First-principles data

When B1 Ga1 N1 P1 (space group P3m1) (at p = 1 GPa) is calculated with r2SCAN+rVV10, the calculated band gap is 0.00 eV.